DFT results

| Crystal | Symmetry | Method | Density of states at the Fermi level [per eV per atom] |
|---|---|---|---|
| TaPd<sub>2</sub>Pt<sub>4</sub> | C2/m | r²SCAN | 0.71 |
| Sr<sub>2</sub>Zn<sub>7</sub>Si | P-4m2 | r²SCAN | 0.43 |
| VMnRuGa | P4mm | r²SCAN | 0.63 |
| W<sub>5</sub>RuPt<sub>4</sub> | P4/mmm | r²SCAN | 0.56 |
| Ni<sub>8</sub>Sn<sub>2</sub>Ge | Immm | r²SCAN | 0.56 |
| TiMo | Pmmn | r²SCAN | 0.94 |
| RhPd<sub>3</sub>Sn<sub>2</sub> | Pmc2<sub>1</sub> | r²SCAN | 0.25 |
| HfTiCo2Cu2Al2 | P-4m2 | r²SCAN | 0.35 |
| TaNb3Mn4 | P4/mmm | r²SCAN | 0.29 |
| FeRuRhGe | F-43m | r²SCAN | 0.49 |
| CaPd2Al3 | P6/mmm | r²SCAN | 0.51 |
| Ba<sub>3</sub>Pt<sub>7</sub>Ag<sub>2</sub> | R-3m | r²SCAN | 0.40 |
| Mo<sub>2</sub>Cr<sub>3</sub>B<sub>2</sub> | C2/m | r²SCAN | 0.49 |
| Ca3Cu3Ag | C2/m | r²SCAN | 0.48 |
| WRuIr<sub>2</sub> | Ama2 | r²SCAN | 0.39 |
| Sc<sub>4</sub>Rh<sub>5</sub>Zn | P4/mmm | r²SCAN | 0.25 |